First-principles data

## tellurite (tellurium dioxide), electron carriers
r2SCAN + SOC results
S (300 K, doping 1e+18 cm⁻³): -424 uV/K
S (300 K, doping 1e+19 cm⁻³): -232 uV/K
S (300 K, doping 1e+20 cm⁻³): -77 uV/K

## ZnAuF5 (P-1, No. 2), electron carriers
r2SCAN + SOC results
S (300 K, doping 1e+18 cm⁻³): -692 uV/K
S (300 K, doping 1e+19 cm⁻³): -494 uV/K
S (300 K, doping 1e+20 cm⁻³): -299 uV/K
S (300 K, doping 1e+21 cm⁻³): -127 uV/K

## CuCdGaS3 (Cm, No. 8), electron carriers
HSE06 + SOC results
S (300 K, doping 1e+18 cm⁻³): -275 uV/K
S (300 K, doping 1e+19 cm⁻³): -108 uV/K
S (300 K, doping 1e+20 cm⁻³): -29 uV/K

## Sr6SeS5 (C2/m, No. 12), electron carriers
HSE06 + SOC results
S (300 K, doping 1e+18 cm⁻³): -494 uV/K
S (300 K, doping 1e+19 cm⁻³): -298 uV/K
S (300 K, doping 1e+20 cm⁻³): -122 uV/K
S (300 K, doping 1e+21 cm⁻³): -29 uV/K

## β1-Cu3Al, electron carriers
r2SCAN + SOC results
remark: The undoped crystal's own electrons and holes change the coefficient by 10 μV/K or more up to 10²¹ per cm³ at 300 K, up to 10²¹ at 600 K and up to 10²¹ at 900 K, and the second set's often at heavier doping and lower temperature too. Those values hang on the overlap, and on giving electrons and holes the same relaxation time. r2SCAN can close a real gap
S (300 K, doping 1e+18 cm⁻³): 0 uV/K
S (300 K, doping 1e+19 cm⁻³): 0 uV/K
S (300 K, doping 1e+20 cm⁻³): 0 uV/K
S (300 K, doping 1e+21 cm⁻³): 0 uV/K

## K2NaInAs2 (Ibam, No. 72), electron carriers
r2SCAN + SOC results
S (300 K, doping 1e+18 cm⁻³): -259 uV/K
S (300 K, doping 1e+19 cm⁻³): -97 uV/K
S (300 K, doping 1e+20 cm⁻³): -40 uV/K

## Ca2Zn2As3 (C2/m, No. 12), electron carriers
HSE06 + SOC results
S (300 K, doping 1e+18 cm⁻³): -432 uV/K
S (300 K, doping 1e+19 cm⁻³): -247 uV/K
S (300 K, doping 1e+20 cm⁻³): -101 uV/K
S (300 K, doping 1e+21 cm⁻³): -12 uV/K

## samarium metaborate (C2/c, No. 15), holes
hybrid DFT (HSE06) results
S (300 K, doping 1e+18 cm⁻³): 643 uV/K
S (300 K, doping 1e+19 cm⁻³): 445 uV/K
S (300 K, doping 1e+20 cm⁻³): 251 uV/K
S (300 K, doping 1e+21 cm⁻³): 94 uV/K

## K2H7P3O9 (P-1, No. 2), electron carriers
HSE06 + SOC results
S (300 K, doping 1e+18 cm⁻³): -675 uV/K
S (300 K, doping 1e+19 cm⁻³): -476 uV/K
S (300 K, doping 1e+20 cm⁻³): -279 uV/K
S (300 K, doping 1e+21 cm⁻³): -79 uV/K

## SrCa2SbN (P4/mmm), holes
HSE06 + SOC results
S (300 K, doping 1e+18 cm⁻³): 383 uV/K
S (300 K, doping 1e+19 cm⁻³): 194 uV/K
S (300 K, doping 1e+20 cm⁻³): 60 uV/K

## Sr2Ca2As2O (I4/mmm), electrons
HSE06 + SOC results
S (300 K, doping 1e+18 cm⁻³): -351 uV/K
S (300 K, doping 1e+19 cm⁻³): -166 uV/K
S (300 K, doping 1e+20 cm⁻³): -48 uV/K

## Ge5Si11 (P1), electrons
HSE06 + SOC results
S (300 K, doping 1e+18 cm⁻³): -498 uV/K
S (300 K, doping 1e+19 cm⁻³): -302 uV/K
S (300 K, doping 1e+20 cm⁻³): -124 uV/K
S (300 K, doping 1e+21 cm⁻³): -36 uV/K

## Ba4AsPO (Cmcm), holes
HSE06 + SOC results
S (300 K, doping 1e+18 cm⁻³): 410 uV/K
S (300 K, doping 1e+19 cm⁻³): 223 uV/K
S (300 K, doping 1e+20 cm⁻³): 103 uV/K
S (300 K, doping 1e+21 cm⁻³): 56 uV/K

## Na2SiO3 (Cmc21), holes
r2SCAN + SOC results
S (300 K, doping 1e+18 cm⁻³): 770 uV/K
S (300 K, doping 1e+19 cm⁻³): 572 uV/K
S (300 K, doping 1e+20 cm⁻³): 375 uV/K
S (300 K, doping 1e+21 cm⁻³): 191 uV/K

## I-copper tungsten sulfide, electron carriers
r2SCAN + SOC results
S (300 K, doping 1e+18 cm⁻³): -583 uV/K
S (300 K, doping 1e+19 cm⁻³): -386 uV/K
S (300 K, doping 1e+20 cm⁻³): -197 uV/K
S (300 K, doping 1e+21 cm⁻³): -88 uV/K

## Ag3VSeS3 (R3m), electrons
r2SCAN + SOC results
remark: The undoped crystal's own electrons and holes change the coefficient by 10 μV/K or more up to 10¹⁸ per cm³ at 600 K and up to 10²⁰ at 900 K, and the second set's often at heavier doping and lower temperature too. Those values, of which some even have their sign reversed, hang on the gap, and on giving electrons and holes the same relaxation time. r2SCAN usually makes a gap too narrow. HSE06 gives these bands a gap of 1.67 eV; The electrons are so heavy that they may hop rather than move in bands, which the calculation assumes
S (300 K, doping 1e+18 cm⁻³): -830 uV/K
S (300 K, doping 1e+19 cm⁻³): -632 uV/K
S (300 K, doping 1e+20 cm⁻³): -434 uV/K
S (300 K, doping 1e+21 cm⁻³): -237 uV/K

## Lu3NbO7 (P-1, No. 2), holes
HSE06 + SOC results
S (300 K, doping 1e+18 cm⁻³): 639 uV/K
S (300 K, doping 1e+19 cm⁻³): 442 uV/K
S (300 K, doping 1e+20 cm⁻³): 253 uV/K
S (300 K, doping 1e+21 cm⁻³): 97 uV/K

## TlBSe3 (Cc, No. 9), holes
r2SCAN + SOC results
remark: The undoped crystal's own electrons and holes change the coefficient by 10 μV/K or more up to 10¹⁸ per cm³ at 900 K, and the second set's often at heavier doping and lower temperature too. Those values hang on the gap, and on giving electrons and holes the same relaxation time. r2SCAN usually makes a gap too narrow. HSE06 gives these bands a gap of 1.56 eV
S (300 K, doping 1e+18 cm⁻³): 537 uV/K
S (300 K, doping 1e+19 cm⁻³): 340 uV/K
S (300 K, doping 1e+20 cm⁻³): 155 uV/K
S (300 K, doping 1e+21 cm⁻³): 40 uV/K

## magnesium orthovanadate (R-3m, No. 166), electron carriers
HSE06 + SOC results
remark: The electrons are so heavy that they may hop rather than move in bands, which the calculation assumes
S (300 K, doping 1e+18 cm⁻³): -822 uV/K
S (300 K, doping 1e+19 cm⁻³): -624 uV/K
S (300 K, doping 1e+20 cm⁻³): -426 uV/K
S (300 K, doping 1e+21 cm⁻³): -228 uV/K

## SrYCuTe2S (Cmcm, No. 63), electron carriers
r2SCAN + SOC results
remark: The undoped crystal's own electrons and holes change the coefficient by 10 μV/K or more up to 10¹⁸ per cm³ at 900 K, and the second set's often at heavier doping and lower temperature too. Those values hang on the gap, and on giving electrons and holes the same relaxation time. r2SCAN usually makes a gap too narrow. HSE06 gives these bands a gap of 1.04 eV
S (300 K, doping 1e+18 cm⁻³): -404 uV/K
S (300 K, doping 1e+19 cm⁻³): -213 uV/K
S (300 K, doping 1e+20 cm⁻³): -69 uV/K

## Sr2ZnAsP (Cmc21), electrons
r2SCAN + SOC results
S (300 K, doping 1e+18 cm⁻³): -326 uV/K
S (300 K, doping 1e+19 cm⁻³): -174 uV/K
S (300 K, doping 1e+20 cm⁻³): -81 uV/K
S (300 K, doping 1e+21 cm⁻³): -37 uV/K

## gamma-tantalum oxynitride, holes
HSE06 + SOC results
S (300 K, doping 1e+18 cm⁻³): 715 uV/K
S (300 K, doping 1e+19 cm⁻³): 517 uV/K
S (300 K, doping 1e+20 cm⁻³): 321 uV/K
S (300 K, doping 1e+21 cm⁻³): 132 uV/K

## BaSr3Ti4O12 (I4mm, No. 107), electron carriers
r2SCAN + SOC results
S (300 K, doping 1e+18 cm⁻³): -519 uV/K
S (300 K, doping 1e+19 cm⁻³): -323 uV/K
S (300 K, doping 1e+20 cm⁻³): -149 uV/K
S (300 K, doping 1e+21 cm⁻³): -56 uV/K

## BaCuScSe3 (Cmcm, No. 63), electron carriers
HSE06 + SOC results
S (300 K, doping 1e+18 cm⁻³): -436 uV/K
S (300 K, doping 1e+19 cm⁻³): -243 uV/K
S (300 K, doping 1e+20 cm⁻³): -87 uV/K
S (300 K, doping 1e+21 cm⁻³): -24 uV/K